Within rMGGAC, Sn on the Cr site in AlB2-type CrB2 (P6/mmm) (25% Sn) is found to have a mean density of states in a window of roughly ±0.4 eV centred on E_F of 0.317 states/eV per atom, a spin polarisation in the vicinity of the Fermi level of 46.11 %, a net spin magnetisation per cell of 7.59 μ_B and a max. atomic spin moment m_s of 2.681 μ_B.

A (110) slab of ZnTi2Ge3 (about 8 Å thick (on the ordered crystal's own axes), with Mn for the outermost Ti) was studied in GGA-PBEsol, where its net magnetization equals 0.3 μB per atom.

PdCo4(10-10) surface (P-3m1) (8.8 Å film) was studied in GGA-PBEsol, where its mean nearest-neighbour (NN) spacing equals 2.419 Å, its slab thickness d between the centres of the outermost atoms equals 7.653 Å and its shortest interatomic contact equals 2.360 Å.

A neutral Ti-on-Pt antisite defect in PtTi3Si4 (Pm) (32-atom cell) was studied in r2SCAN meta-GGA, where its mean outward displacement of first-shell atoms from the defect site equals 0.012 Å and its displacement d_max of the most displaced host atom equals 0.160 Å.